DFT results

We ran LDA on polar orthorhombic (Pca21) HfO2 with Y on 6.25% of the cation sites and compensating vacancies on 1.56% of the O sites ((111) film at 0% biaxial strain, one quasi-random Hf30Y2O63 cell, single domain, axis 1 the long one and 3 along the polarization as counted from fluorite) (remark: not checked against measurements) and found that its piezoelectric constant d33,f of a clamped film (along its normal) is -1.35 pm/V. We ran HSE on Al–Si co-doped polar o-phase Hf0.5Zr0.5O2 (Pca2_1) with Al on 6.25% and Si on 3.12% of cation sites, compensated by vacancies on 1.56% of O sites (zero external stress, one Zr15Hf14Al2SiO63 SQS supercell, one domain, index 1 for the long axis and 3 for the polar axis, pointing along P relative to fluorite) (remark: not checked against measurements; the polar phase is strongly distorted) and found that its piezoelectric constant d33,f of a clamped film (along c) is -4.10 pm/V. We ran r²SCAN on (Ca, Ti)-codoped w-AlN with Ca on 16.7% and Ti on 16.7% of cation sites ((0001) film, equibiaxial strain -1%, one SQS realization (Al32Ca8Ti8N48), single polarization domain) (remark: the same calculation in r2SCAN+rVV10 missed its lab check) and found that its piezoelectric constant d33,f of a clamped film (along its normal) is 4.58 pm/V. When yttrium-doped wurtzite Al0.75Sc0.25N (16.7% of cation sites) ((0001) film, equibiaxial strain -3%, one SQS realization (Al28Sc12Y8N48), single polarization domain) is calculated with LDA (remark: the same calculation in r2SCAN+rVV10 missed its lab check), the piezoelectric constant d33,f of a clamped film (along its normal) is 8.40 pm/V.